a shorted capacitor of wurtzite Al0.67Sc0.33N (0001) between Pt(111) electrodes (8 cation planes thick, ordered alloy with zigzag chains of the rarer cation, fcc Pt strained to fit the film, abrupt single-domain model, polarized from bottom to top, with one N vacancy in the layer of cation plane 4 from the bottom, one per 55 Å², neutral cell, planes counted from the interface that the polarization points away from) was studied in r2SCAN+rVV10 (remark: not checked against measurements), where its electronic density of states D(EF) in cation layer 7 equals 0.0083 per eV per cation and its electronic density of states D(EF) in cation layer 8 equals 0.017 per eV per cation.